Calculated properties

crystal  space group  case  method  result
MgMo₂O₇ (magnesium dimolybdate)  P2₁/c  T = 300 K  DFT (r2SCAN)  four-phonon percentage of the total scattering rate of heat-carrying phonons 10; percentage of lattice thermal conductivity from wave-like tunnelling 31
tetragonal scheelite bismuth vanadate  I4₁/a  vanadium on the Bi site  r²SCAN with HSE06 band edges  E_ZPL (hole capture, initial charge 0) 1.68 eV
AgHg6F12  R-3  -  DFT (r2SCAN)  mercury electric field gradient (V_zz) -5.43 ×10²¹ V/m²; electric field gradient asymmetry η at the mercury nucleus 0.82; unsigned quadrupole coupling constant (QCC) of Hg 50.8 MHz; highest Hg NQR frequency 28.1 MHz
Fe6Ni5Ga  Immm  -  r²SCAN + spin-orbit coupling  MAE per unit volume 0.41 MJ/m³; magnetic anisotropy energy (MAE) 0.032 meV per magnetic atom; anisotropy field 0.61 T; magnetic hardness parameter √(K/(μ₀M_s²)) 0.42; theoretical limit of the magnetic energy product (BH)_max 529 kJ/m³
AlGaSb₂ (001)/Rh₂Sb interface  -  -  DFT (r2SCAN)  specific interfacial energy 0.13 J m-2
InRh₂CoSc₄  R-3m  -  r²SCAN + spin-orbit coupling  MAE per unit volume -0.13 MJ/m³; magnetic anisotropy energy (MAE) -0.12 meV per magnetic atom
Os₄Sr₇O₁₉  C2/m  -  DFT (r2SCAN)  15 component of the elastic stiffness tensor in Voigt notation -0.4 GPa; 25 component of the elastic stiffness tensor in Voigt notation -1.4 GPa
NiAu3As8  R-3  -  DFT (r2SCAN)  gold electric field gradient (V_zz) -2.16 ×10²¹ V/m²; electric field gradient asymmetry η at the gold nucleus 0.35
AlSrGeH  P3m1  T = 600 K  DFT (r2SCAN)  C_v-weighted anharmonic phonon linewidth as % of frequency 3.3
monolayer GeSe on Pd(111)  -  -  r²SCAN+rVV10  sheet-to-surface distance 1.858 Å
Mg2IrGe  P63/mmc  -  DFT (r2SCAN)  daylight transmittance of a 10 nm film 30 %
IrRhCa₂Si₂  Ibam  193Ir nuclear gamma resonance (NGR) spectrum  DFT (r2SCAN)  Mössbauer quadrupole splitting of iridium 0.91 mm/s; iridium electric field gradient (V_zz) 5.76 ×10²¹ V/m²; electric field gradient asymmetry η at the iridium nucleus 0.37